Relaxed structures from a DFT study of interstitial H near the interface of HfO2 on Ga-terminated GaAs(001)

They can include metastable forms and reference structures, such as a clean host or a free molecule. Learned potentials proposed many of the starting structures, and made any amorphous part.

A periodic cell (As40Ga48H3Hf38O87, charge -1), relaxed in r2SCAN:
216
Lattice="11.3358 0 0 0 11.3358 0 0.2078 -0.655 27.7449" pbc="T T T"
Ga 8.294 0.417 0.243
Ga 3.417 10.866 0.213
Ga 5.549 8.331 0.261
Ga 5.907 2.694 0.445
Ga 11.082 3.104 0.374
Ga 2.53 5.529 0.47
Ga 0.444 8.167 0.603
Ga 8.702 5.612 0.779
H 10.229 9.922 1.412
As 7.208 9.789 1.556
As 4.348 1.297 1.677
As 9.877 1.498 1.725
As 1.811 9.772 1.745
As 4.24 6.872 1.75
As 1.38 4.047 1.916
As 7.165 4.17 1.931
As 10.155 7.031 2.029
Ga 11.039 10.823 2.505
Ga 5.803 11.173 3.078
Ga 2.861 2.571 3.244
Ga 5.689 5.571 3.235
Ga 8.584 8.492 3.201
Ga 8.584 2.778 3.328
Ga 2.986 8.332 3.278
Ga 0.114 5.53 3.398
As 1.354 1.118 4.472
As 7.164 1.27 4.604
As 4.297 4.098 4.6
As 7.154 7.003 4.59
As 4.388 9.824 4.612
As 10.043 9.873 4.579
As 1.562 6.971 4.721
As 10.014 4.126 4.76
Ga 2.878 -0.075 5.956
Ga 8.636 -0.074 6.023
Ga 0.188 2.632 5.998
Ga 5.759 2.715 6.012
Ga 0.102 8.439 6.025
Ga 5.781 8.418 6.036
Ga 2.966 5.534 6.09
Ga 8.558 5.59 6.057
As 4.342 1.294 7.405
As 1.521 4.107 7.442
As 10.004 7.013 7.43
As 7.205 9.835 7.43
As 10.044 1.324 7.474
As 7.163 4.143 7.478
As 4.376 6.992 7.478
As 1.524 9.828 7.472
Ga 5.769 -0.089 8.831
Ga 2.98 2.729 8.83
Ga 0.087 5.549 8.798
Ga 8.586 8.415 8.845
Ga 0.091 -0.107 8.902
Ga 8.62 2.73 8.889
Ga 5.772 5.583 8.912
Ga 2.929 8.395 8.891
As 1.499 6.906 10.249
As 1.582 1.336 10.257
As 7.176 1.301 10.291
As 4.342 4.145 10.3
As 10.035 4.189 10.291
As 7.195 7.031 10.311
As 4.378 9.841 10.282
As 9.946 9.818 10.29
Ga 0.22 2.8 11.636
Ga 11.357 8.315 11.579
Ga 2.978 -0.062 11.7
Ga 5.783 2.742 11.694
Ga 2.897 5.518 11.74
Ga 8.621 5.622 11.71
Ga 5.778 8.457 11.742
Ga 8.489 -0.165 11.776
As 10.102 1.351 12.897
As 1.51 9.703 12.865
As 7.185 4.229 13.123
As 4.341 7 13.053
As 4.389 1.384 13.177
As 9.971 7.023 13.183
As 1.52 4.12 13.271
As 7.061 9.801 13.347
Ga 11.168 10.882 14.066
Ga 8.614 2.641 14.247
Ga 2.794 8.303 14.392
Ga 5.589 5.506 14.491
Ga 0.279 5.847 14.517
Ga 6.016 0.333 14.682
Ga 3.276 3.002 14.65
Ga 8.692 8.507 14.708
O 7.606 1.269 14.911
O 9.813 9.963 14.959
O 1.657 6.982 15.091
O 4.308 4.403 15.322
H 3.365 9.268 15.456
O 0.573 -0.127 15.733
O 9.048 2.984 16.047
O 3.133 2.04 16.178
O 5.948 6.112 16.204
O 11.097 5.454 16.28
O 8.223 7.821 16.396
O 5.832 0.845 16.485
O 10.911 8.126 16.506
O 5.496 9.135 16.855
Hf 1.663 0.928 17.021
Hf 7.838 1.464 17.018
Hf 10.486 10.191 16.958
O 0.774 2.778 17.126
O 3.329 -0.211 17.182
O 8.762 -0.189 17.213
Hf 1.423 7.023 17.153
O 3.49 7.276 17.2
Hf 10.411 3.832 17.288
Hf 4.241 5.262 17.275
Hf 6.397 7.592 17.527
O 2.209 5.144 17.63
O 1.691 8.998 17.792
Hf 9.73 7.339 17.905
Hf 3.789 9.333 17.904
Hf 4.561 1.392 17.96
O 11.377 0.298 18.187
O 4.085 3.479 18.278
O 9.261 5.32 18.314
O 6.557 1.984 18.636
O 9.174 2.339 18.564
O 5.356 6.059 18.735
O 10.305 9.168 18.755
Hf 1.992 3.555 18.86
O 0.212 6.941 18.875
O 7.919 7.819 18.929
O 2.486 1.53 18.959
O 4.928 -0.146 19.201
O 11.271 3.858 19.195
O 5.044 8.453 19.371
Hf 0.885 8.968 19.679
Hf 10.598 1.142 19.853
O 2.727 10.071 20.036
O 2.545 7.342 20.066
Hf 9.631 4.716 20.2
Hf 7.664 2.133 20.305
O 8.835 0.457 20.434
O 2.302 4.609 20.568
Hf 4.524 6.752 20.556
O 0.224 10.749 20.669
O 7.722 4.128 20.843
Hf 4.889 9.991 20.812
Hf 7.93 8.055 20.875
O 0.808 1.887 21.049
Hf 2.306 0.433 21.141
O 9.735 2.754 21.084
O 9.277 6.548 21.106
O 5.056 4.756 21.314
O 6.782 9.703 21.321
O 6.448 6.813 21.367
O 11.168 5.097 21.537
Hf 1.458 6.396 21.503
O 0.453 8.182 21.532
O 3.499 2.187 21.687
O 9.259 9.399 21.653
O 6.738 1.171 21.809
O 4.384 8.354 21.969
O 4.151 -0.068 22.144
Hf 3.412 4.067 22.229
Hf 8.089 -0.364 22.29
O 3.242 6.221 22.437
Hf 11.269 3.136 22.453
Hf 6.696 4.965 22.453
Hf 11.081 9.869 22.649
O 1.63 10.754 22.754
Hf 10.051 6.336 23.1
O 9.919 0.2 23.164
O 1.648 3.899 23.21
O 7.99 6.294 23.343
Hf 4.728 1.478 23.38
O 9.906 4.261 23.53
O 0.699 6.435 23.532
O 6.379 3.068 23.567
O 10.132 8.341 23.77
Hf 4.165 7.654 23.867
O 0.346 1.985 24.022
O 5.574 5.658 24.056
O 7.674 10.297 24.103
O 3.926 3.425 24.188
O 4.364 9.788 24.428
O 2.996 1.123 24.487
O 2.308 8.313 24.549
O 6.054 8.021 24.572
Hf 2.431 10.401 24.715
O 5.895 0.73 24.828
O 0.188 10.253 24.798
Hf 1.936 2.934 25.079
Hf 10.568 0.73 25.165
O 3.354 6.146 25.24
O 9.143 2.173 25.308
Hf 7.131 2.368 25.344
O 9.646 6.289 25.292
Hf 7.412 6.554 25.304
Hf 6.173 9.882 25.306
Hf 1.402 6.576 25.435
O 7.765 4.412 25.511
Hf 9.862 4.262 25.566
O 0.621 4.57 25.557
Hf 4.76 4.721 25.7
Hf 9.925 8.819 25.675
O 8.014 8.361 26.134
O 0.528 1.815 26.458
O 9.572 10.708 26.473
O 3.102 3.876 26.648
O 11.456 7.925 26.569
O 2.527 10.657 26.623
O 5.735 3.092 26.652
O 5.866 6.255 26.697
O 7.269 0.935 27.17
O 5.125 9.272 27.158
H 8.24 5.939 27.496
O 1.75 6.247 27.509
O 10.048 3.775 27.564

A periodic cell (As40Ga48H3Hf38O87, net moment 1 μB), relaxed in r2SCAN:
216
Lattice="11.3358 0 0 0 11.3358 0 0.2078 -0.655 27.7449" pbc="T T T"
Ga 8.348 0.392 0.239
Ga 5.596 8.317 0.243
Ga 3.526 10.627 0.207
Ga 5.916 2.669 0.436
Ga 11.099 3.046 0.382
Ga 2.523 5.58 0.45
Ga 0.391 8.194 0.561
Ga 8.71 5.569 0.745
As 4.302 1.274 1.603
As 7.222 9.802 1.554
As 4.214 6.923 1.728
As 1.597 9.914 1.728
As 9.927 1.415 1.774
As 1.361 4.094 1.893
As 7.141 4.175 1.913
As 10.114 7.053 1.99
Ga 2.924 2.663 3.147
Ga 0.026 11.216 3.12
Ga 5.77 11.204 3.051
Ga 5.665 5.603 3.213
Ga 2.869 8.407 3.181
Ga 8.586 8.528 3.193
Ga 8.557 2.755 3.29
Ga 0.089 5.571 3.383
As 4.333 9.827 4.548
As 1.46 1.287 4.562
As 7.126 1.278 4.598
As 4.288 4.138 4.609
As 7.137 7.036 4.568
As 9.961 4.152 4.713
As 1.527 7.014 4.698
As 9.98 9.881 4.662
Ga 2.886 -0.12 5.988
Ga 0.081 2.701 6.035
Ga 5.727 2.725 6.01
Ga 8.511 5.601 6.043
Ga 5.719 8.423 6.004
Ga 8.541 -0.081 6.065
Ga 2.921 5.565 6.072
Ga 0.055 8.428 6.055
As 4.305 1.305 7.409
As 1.482 4.131 7.438
As 9.954 7.003 7.441
As 7.113 9.83 7.445
As 9.983 1.322 7.478
As 7.125 4.152 7.474
As 4.332 7.001 7.473
As 1.48 9.827 7.482
Ga 2.926 2.734 8.829
Ga 11.372 5.545 8.81
Ga 8.523 8.411 8.841
Ga 5.704 -0.093 8.854
Ga 11.381 -0.101 8.909
Ga 8.569 2.736 8.898
Ga 5.723 5.582 8.909
Ga 2.894 8.397 8.903
As 1.456 6.9 10.248
As 1.534 1.337 10.261
As 7.128 1.296 10.295
As 4.298 4.136 10.303
As 9.988 4.181 10.301
As 7.139 7.028 10.314
As 4.328 9.838 10.307
As 9.889 9.815 10.283
Ga 0.163 2.786 11.646
Ga 11.305 8.307 11.565
Ga 2.93 -0.061 11.709
Ga 5.732 2.724 11.707
Ga 2.851 5.508 11.741
Ga 8.564 5.613 11.703
Ga 8.436 -0.172 11.785
Ga 5.735 8.454 11.759
As 1.459 9.697 12.845
As 10.044 1.341 12.913
As 7.137 4.216 13.122
As 4.29 6.996 13.059
As 4.351 1.356 13.205
As 9.922 7.008 13.165
As 1.487 4.09 13.269
As 7.011 9.8 13.371
Ga 11.14 10.88 14.062
Ga 8.539 2.617 14.259
Ga 2.728 8.301 14.38
Ga 5.538 5.488 14.476
Ga 0.224 5.808 14.478
Ga 3.238 2.97 14.668
Ga 8.665 8.5 14.688
Ga 5.94 0.296 14.77
O 7.507 1.277 14.953
O 1.586 6.968 15.047
O 9.796 9.947 14.955
O 4.264 4.383 15.327
H 3.264 9.263 15.476
O 0.588 -0.172 15.725
O 9.005 2.951 16.052
O 3.129 1.981 16.192
O 5.898 6.104 16.189
O 11.069 5.405 16.256
O 8.178 7.805 16.375
O 10.837 8.067 16.478
O 5.809 0.755 16.603
O 5.408 9.106 16.865
Hf 10.481 10.145 16.944
Hf 1.667 0.876 17.023
Hf 7.822 1.424 17.045
O 0.737 2.716 17.115
Hf 1.327 6.963 17.098
O 8.763 -0.224 17.21
O 3.397 7.231 17.152
Hf 10.379 3.783 17.275
Hf 4.21 5.257 17.259
O 3.353 -0.246 17.373
Hf 6.388 7.595 17.485
O 2.173 5.104 17.57
O 1.584 8.957 17.734
Hf 9.673 7.301 17.898
Hf 3.665 9.192 17.901
Hf 4.543 1.424 18.071
O 11.381 0.243 18.184
O 4.078 3.478 18.275
O 9.226 5.28 18.305
O 9.175 2.297 18.572
O 6.563 1.94 18.68
O 5.313 6.121 18.713
O 10.247 9.12 18.733
Hf 1.94 3.566 18.827
O 0.169 6.9 18.854
O 7.875 7.805 18.924
O 2.424 1.561 18.968
O 11.265 3.869 19.175
O 5.024 8.556 19.384
Hf 0.828 8.937 19.652
O 4.629 0.321 19.76
Hf 10.613 1.066 19.868
O 2.572 7.285 20.023
O 2.7 10 19.967
Hf 9.636 4.696 20.192
Hf 7.679 2.1 20.336
O 8.823 0.424 20.457
O 2.304 4.555 20.563
Hf 4.539 6.762 20.556
O 11.462 10.66 20.618
Hf 2.517 0.505 20.95
O 7.743 4.098 20.857
Hf 7.941 8.049 20.87
Hf 4.891 9.985 20.893
O 0.858 1.805 21.051
O 9.774 2.723 21.069
O 9.282 6.538 21.084
O 5.078 4.762 21.277
O 6.454 6.828 21.385
O 6.783 9.706 21.367
O 11.184 5.076 21.52
Hf 1.485 6.367 21.485
O 0.468 8.138 21.504
O 3.642 2.163 21.687
O 9.258 9.381 21.666
O 6.761 1.149 21.874
O 4.36 8.353 21.989
Hf 3.448 4.054 22.204
Hf 8.133 -0.378 22.334
O 4.116 -0.171 22.358
Hf 11.314 3.096 22.426
Hf 6.711 4.946 22.443
O 3.279 6.196 22.415
Hf 11.12 9.867 22.593
O 1.666 10.758 22.58
O 9.993 0.231 23.107
Hf 10.088 6.308 23.075
O 1.69 3.878 23.18
O 8.033 6.221 23.327
Hf 4.817 1.486 23.38
O 9.968 4.226 23.519
O 0.743 6.398 23.511
O 6.414 3.068 23.576
O 10.209 8.313 23.729
Hf 4.238 7.594 23.881
O 0.386 2.02 24.058
O 5.587 5.64 24.051
O 3.954 3.426 24.182
O 7.932 10.236 24.186
Hf 2.567 10.423 24.377
O 3.046 1.126 24.519
O 6.181 7.982 24.462
O 2.348 8.32 24.483
O 4.448 9.688 24.464
O 0.307 10.287 24.706
O 6.018 0.662 24.771
Hf 10.638 0.702 25.131
Hf 1.985 2.959 25.071
O 9.21 2.147 25.302
O 3.377 6.148 25.251
O 9.685 6.262 25.258
Hf 7.466 6.502 25.293
Hf 6.301 9.809 25.261
Hf 7.201 2.342 25.351
Hf 1.426 6.624 25.402
Hf 9.921 4.239 25.546
O 7.816 4.372 25.506
O 0.673 4.565 25.564
Hf 9.903 8.835 25.602
Hf 4.792 4.699 25.708
O 8.046 8.313 26.139
O 0.643 1.696 26.504
O 11.44 7.962 26.517
O 2.625 10.633 26.517
O 9.673 10.694 26.49
O 5.758 3.049 26.618
O 3.133 3.889 26.658
O 5.906 6.235 26.676
H 2.052 0.013 26.836
O 5.328 9.26 27.046
O 7.357 0.958 27.19
H 8.283 5.894 27.437
O 1.748 6.317 27.497
O 10.076 3.721 27.552

A periodic cell (As40Ga48H3Hf38O87, net moment 1 μB), relaxed in r2SCAN:
216
Lattice="11.3358 0 0 0 11.3358 0 0.2078 -0.655 27.7449" pbc="T T T"
Ga 3.365 10.65 0.12
Ga 5.535 8.362 0.213
Ga 8.302 0.423 0.26
Ga 5.851 2.668 0.413
Ga 11.061 3.087 0.405
Ga 2.449 5.638 0.428
Ga 0.343 8.222 0.632
Ga 8.628 5.59 0.747
As 4.22 1.27 1.554
As 7.162 9.836 1.55
As 4.154 6.966 1.706
As 9.892 1.445 1.781
As 1.566 9.926 1.784
As 1.322 4.144 1.894
As 7.072 4.181 1.902
As 10.034 7.078 1.988
Ga 5.702 11.236 3.026
Ga 2.899 2.694 3.12
Ga 11.326 11.25 3.136
Ga 5.608 5.628 3.195
Ga 2.836 8.417 3.213
Ga 8.528 8.575 3.195
Ga 8.51 2.781 3.288
Ga 0.042 5.604 3.382
As 1.437 1.325 4.555
As 7.077 1.298 4.583
As 4.251 4.162 4.605
As 7.093 7.058 4.554
As 4.303 9.854 4.552
As 9.919 4.179 4.707
As 1.487 7.027 4.71
As 9.944 9.906 4.661
Ga 2.858 -0.089 5.985
Ga 0.053 2.731 6.028
Ga 5.7 2.753 6.003
Ga 8.477 5.631 6.037
Ga 5.693 8.449 6.004
Ga 8.505 -0.051 6.057
Ga 2.89 5.582 6.077
Ga 11.361 8.456 6.059
As 4.288 1.328 7.405
As 1.458 4.149 7.441
As 9.93 7.023 7.438
As 7.095 9.851 7.443
As 9.96 1.345 7.468
As 7.103 4.174 7.469
As 4.309 7.023 7.468
As 1.46 9.852 7.478
Ga 2.913 2.754 8.827
Ga 11.354 5.569 8.81
Ga 8.51 8.435 8.841
Ga 5.69 -0.07 8.852
Ga 11.364 -0.075 8.902
Ga 8.556 2.761 8.892
Ga 5.709 5.608 8.903
Ga 2.878 8.422 8.9
As 1.447 6.921 10.246
As 7.124 1.315 10.29
As 1.528 1.354 10.255
As 4.292 4.158 10.294
As 9.98 4.199 10.301
As 7.134 7.046 10.311
As 9.886 9.834 10.28
As 4.321 9.856 10.305
Ga 0.167 2.808 11.639
Ga 11.303 8.33 11.571
Ga 2.927 -0.043 11.706
Ga 5.733 2.749 11.696
Ga 2.851 5.53 11.736
Ga 8.564 5.635 11.705
Ga 8.441 -0.152 11.78
Ga 5.733 8.471 11.756
As 10.059 1.355 12.905
As 1.466 9.711 12.852
As 7.142 4.235 13.118
As 4.297 7.007 13.058
As 4.359 1.377 13.187
As 9.929 7.022 13.175
As 1.494 4.11 13.263
As 7.028 9.806 13.364
Ga 11.145 10.892 14.067
Ga 8.57 2.65 14.246
Ga 2.745 8.313 14.384
Ga 5.55 5.504 14.482
Ga 0.246 5.831 14.484
Ga 5.976 0.319 14.719
Ga 3.246 2.985 14.657
Ga 8.673 8.505 14.708
O 7.55 1.291 14.919
O 9.809 9.947 14.962
O 1.608 6.985 15.066
O 4.276 4.392 15.323
H 3.301 9.275 15.467
O 0.588 -0.156 15.731
O 9.041 2.969 16.045
O 3.131 1.989 16.172
O 5.926 6.102 16.195
O 11.113 5.411 16.261
O 8.209 7.813 16.404
O 5.841 0.776 16.544
O 10.867 8.079 16.51
O 5.456 9.095 16.846
Hf 1.695 0.87 17.029
Hf 7.846 1.443 17.013
Hf 10.494 10.16 16.951
O 0.768 2.717 17.142
Hf 1.371 6.966 17.122
O 8.778 -0.212 17.213
O 3.438 7.235 17.159
O 3.376 -0.252 17.302
Hf 10.417 3.801 17.275
Hf 4.231 5.246 17.264
Hf 6.41 7.584 17.509
O 2.197 5.106 17.603
O 1.641 8.963 17.743
Hf 9.704 7.325 17.932
Hf 3.731 9.216 17.886
Hf 4.588 1.404 18.019
O 11.401 0.249 18.191
O 4.087 3.47 18.274
O 9.252 5.297 18.304
O 6.599 2.027 18.614
O 9.207 2.284 18.569
O 5.347 6.084 18.718
Hf 1.976 3.529 18.835
O 10.296 9.149 18.761
O 0.2 6.912 18.886
O 2.491 1.519 18.977
O 7.903 7.831 18.954
O 11.276 3.871 19.177
O 5.069 8.504 19.366
O 4.931 0.126 19.497
Hf 0.88 8.958 19.647
Hf 10.607 1.093 19.852
O 2.587 7.296 20.002
O 2.761 10.035 19.985
Hf 9.643 4.693 20.188
Hf 7.684 2.101 20.301
O 8.838 0.411 20.472
Hf 4.547 6.746 20.542
O 2.299 4.556 20.557
O 0.243 10.717 20.64
O 7.738 4.096 20.844
Hf 4.932 9.994 20.838
Hf 7.946 8.054 20.901
O 0.837 1.852 21.028
Hf 2.392 0.44 21.054
O 9.757 2.727 21.067
O 9.292 6.544 21.102
O 5.063 4.74 21.288
Hf 1.472 6.368 21.438
O 6.47 6.797 21.379
O 11.172 5.056 21.526
O 0.514 8.176 21.5
O 6.787 9.675 21.495
O 3.584 2.148 21.698
O 9.278 9.42 21.655
O 6.783 1.149 21.832
O 4.376 8.332 21.951
O 4.15 -0.132 22.224
Hf 3.42 4.042 22.207
Hf 8.152 -0.356 22.352
Hf 11.288 3.076 22.448
Hf 6.7 4.926 22.432
O 3.253 6.193 22.392
Hf 11.134 9.872 22.603
O 1.661 10.783 22.694
O 9.979 0.271 23.102
Hf 10.077 6.28 23.077
O 1.664 3.867 23.191
Hf 4.795 1.446 23.359
O 8.027 6.189 23.352
O 0.734 6.377 23.474
O 6.391 3.045 23.571
O 9.963 4.209 23.551
O 10.22 8.274 23.688
Hf 4.206 7.607 23.823
O 0.453 1.941 24.025
O 5.582 5.619 24.055
O 3.926 3.414 24.181
O 8.116 10.061 24.274
O 6.155 7.969 24.423
O 2.312 8.29 24.431
O 4.421 9.705 24.421
O 6.158 0.572 24.632
O 3.135 1.079 24.575
Hf 2.519 10.393 24.588
O 0.186 10.272 24.708
Hf 1.967 2.945 25.077
Hf 10.647 0.737 25.173
O 3.33 6.124 25.199
Hf 6.268 9.776 25.239
O 9.203 2.159 25.288
Hf 7.196 2.329 25.33
O 9.697 6.285 25.308
Hf 7.408 6.454 25.301
Hf 1.42 6.604 25.34
Hf 9.606 8.979 25.434
O 7.801 4.361 25.523
O 0.666 4.563 25.547
Hf 9.917 4.257 25.579
Hf 4.753 4.678 25.697
O 7.93 8.268 26.194
O 9.633 -0.601 26.52
O 0.552 1.825 26.484
O 11.471 8.259 26.508
H 0.712 9.06 26.469
O 2.37 10.337 26.535
O 5.709 3.013 26.565
O 3.094 3.918 26.67
O 5.833 6.229 26.667
O 5.299 9.289 26.99
O 7.317 0.979 27.177
H 8.198 5.917 27.443
O 1.619 6.36 27.453
O 10.029 3.763 27.579

A periodic cell (As40Ga48H3Hf38O87, charge -1), relaxed in r2SCAN:
216
Lattice="11.3358 0 0 0 11.3358 0 0.2078 -0.655 27.7449" pbc="T T T"
Ga 5.488 8.292 0.244
Ga 3.368 10.847 0.216
Ga 5.935 2.664 0.384
Ga 11.052 3.027 0.355
Ga 2.5 5.52 0.446
H 9.855 9.672 0.36
Ga 8.865 10.981 0.433
Ga 0.37 8.181 0.546
Ga 8.688 5.561 0.774
As 4.361 1.28 1.648
As 7.115 9.691 1.642
As 9.981 1.328 1.766
As 4.205 6.84 1.755
As 1.677 9.802 1.764
As 1.344 4.029 1.891
As 7.154 4.122 1.927
As 10.137 7.013 2.009
Ga 2.929 2.633 3.15
Ga 0.168 11.248 3.108
Ga 5.768 11.168 3.092
Ga 5.708 5.565 3.224
Ga 2.909 8.31 3.236
Ga 8.573 8.45 3.202
Ga 8.569 2.668 3.262
Ga 0.102 5.518 3.383
As 7.153 1.227 4.612
As 1.53 1.264 4.62
As 4.312 4.101 4.603
As 7.165 6.979 4.613
As 4.351 9.775 4.585
As 10.051 9.85 4.577
As 9.974 4.082 4.697
As 1.538 6.945 4.726
Ga 8.621 -0.123 6.03
Ga 0.105 2.676 6.047
Ga 5.759 2.691 6.007
Ga 0.077 8.402 6.037
Ga 5.758 8.39 6.027
Ga 2.931 11.167 6.028
Ga 2.955 5.518 6.085
Ga 8.548 5.537 6.052
As 4.35 1.276 7.42
As 9.986 6.97 7.43
As 7.18 9.802 7.431
As 10.019 1.288 7.482
As 1.514 4.097 7.451
As 7.152 4.112 7.484
As 4.364 6.968 7.48
As 1.497 9.791 7.489
Ga 5.768 -0.113 8.848
Ga 2.967 2.704 8.837
Ga 0.076 5.531 8.812
Ga 8.567 8.379 8.842
Ga 0.08 -0.126 8.919
Ga 8.604 2.705 8.902
Ga 5.762 5.56 8.915
Ga 2.922 8.368 8.903
As 1.571 1.316 10.262
As 7.168 1.278 10.303
As 4.33 4.123 10.298
As 10.024 4.166 10.295
As 1.488 6.887 10.257
As 7.181 7.006 10.314
As 4.367 9.821 10.287
As 9.926 9.792 10.284
Ga 0.21 2.783 11.642
Ga 11.342 8.298 11.582
Ga 2.968 -0.082 11.709
Ga 5.769 2.723 11.7
Ga 2.887 5.498 11.745
Ga 8.61 5.602 11.716
Ga 5.769 8.438 11.747
Ga 8.48 -0.19 11.786
As 10.093 1.331 12.893
As 1.497 9.683 12.862
As 4.332 6.981 13.05
As 7.172 4.212 13.123
As 4.375 1.369 13.178
As 9.959 7.008 13.182
As 1.508 4.108 13.271
As 7.05 9.781 13.35
Ga 11.161 10.866 14.067
Ga 8.604 2.623 14.242
Ga 2.789 8.289 14.392
Ga 5.583 5.498 14.496
Ga 0.269 5.839 14.521
Ga 3.267 2.998 14.65
Ga 6.005 0.317 14.685
Ga 8.686 8.494 14.717
O 7.6 1.246 14.899
O 9.801 9.953 14.952
O 1.649 6.974 15.086
O 4.297 4.398 15.316
H 3.374 9.27 15.428
O 0.565 -0.137 15.727
O 9.035 2.976 16.033
O 3.124 2.036 16.169
O 5.938 6.108 16.202
O 11.083 5.445 16.272
O 8.21 7.812 16.395
O 5.822 0.844 16.475
O 10.899 8.12 16.499
O 5.483 9.135 16.85
Hf 1.651 0.927 17.017
Hf 7.829 1.457 17.014
Hf 10.476 10.186 16.96
O 0.764 2.777 17.11
O 3.318 -0.213 17.162
O 8.749 -0.199 17.203
Hf 1.415 7.024 17.156
O 3.481 7.278 17.194
Hf 10.397 3.822 17.285
Hf 4.229 5.261 17.277
Hf 6.378 7.592 17.535
O 2.198 5.142 17.625
O 1.683 9.001 17.787
Hf 9.72 7.335 17.906
Hf 3.781 9.341 17.911
Hf 4.548 1.389 17.953
O 11.363 0.3 18.177
O 4.074 3.476 18.271
O 9.255 5.318 18.308
O 9.165 2.338 18.545
O 6.546 1.98 18.624
O 5.343 6.056 18.733
O 10.299 9.166 18.75
O 2.475 1.528 18.943
Hf 1.981 3.554 18.858
O 0.204 6.938 18.867
O 7.909 7.816 18.922
O 4.912 -0.161 19.176
O 11.26 3.85 19.186
O 5.039 8.45 19.365
Hf 0.883 8.971 19.681
Hf 10.594 1.145 19.849
O 2.72 10.076 20.029
O 2.535 7.353 20.064
Hf 9.623 4.722 20.199
Hf 7.656 2.142 20.293
O 8.825 0.464 20.412
O 2.295 4.617 20.555
Hf 4.524 6.754 20.566
O 0.219 10.754 20.662
O 7.716 4.135 20.835
Hf 4.881 9.995 20.809
Hf 7.917 8.051 20.872
O 0.804 1.896 21.039
Hf 2.297 0.436 21.146
O 9.726 2.756 21.076
O 9.276 6.554 21.096
O 5.05 4.755 21.309
O 6.781 9.715 21.28
O 6.439 6.815 21.366
O 11.163 5.099 21.526
Hf 1.454 6.4 21.503
O 0.441 8.183 21.526
O 9.251 9.398 21.643
O 3.482 2.19 21.672
O 6.726 1.18 21.787
O 4.386 8.364 21.967
O 4.15 -0.061 22.137
Hf 3.402 4.069 22.216
Hf 8.08 -0.36 22.264
O 3.24 6.225 22.432
Hf 11.259 3.139 22.451
Hf 6.683 4.933 22.472
Hf 11.071 9.863 22.65
O 1.625 10.754 22.75
O 9.908 0.2 23.14
Hf 10.04 6.346 23.094
O 1.635 3.91 23.202
O 7.983 6.28 23.335
Hf 4.743 1.502 23.367
O 6.332 3.084 23.549
O 9.911 4.28 23.529
O 0.692 6.439 23.522
O 10.112 8.341 23.768
Hf 4.181 7.672 23.872
O 0.353 1.977 24.003
O 5.567 5.688 24.048
O 7.641 10.288 24.055
O 3.898 3.44 24.178
O 2.999 1.128 24.488
O 2.313 8.319 24.503
O 4.375 9.794 24.464
O 6.063 8.043 24.589
Hf 2.438 10.402 24.704
O 5.89 0.722 24.791
O 11.517 10.248 24.78
Hf 10.531 0.731 25.135
Hf 1.927 2.925 25.062
O 9.152 2.213 25.23
O 3.378 6.183 25.264
O 9.626 6.304 25.301
Hf 7.412 6.571 25.296
Hf 6.21 9.909 25.327
Hf 7.129 2.331 25.411
Hf 1.422 6.555 25.408
O 7.754 4.421 25.521
Hf 9.838 4.262 25.561
O 0.606 4.571 25.563
Hf 4.761 4.717 25.675
Hf 9.95 8.816 25.684
O 8.008 8.389 26.133
O 9.51 -0.6 26.376
O 0.51 1.786 26.444
O 0.203 7.902 26.478
O 3.074 3.889 26.629
O 2.482 10.632 26.628
O 5.685 3.153 26.657
O 5.874 6.255 26.699
O 7.264 1.063 27.048
O 5.079 9.249 27.2
H 8.235 5.911 27.518
O 1.752 6.278 27.537
O 10.029 3.714 27.57
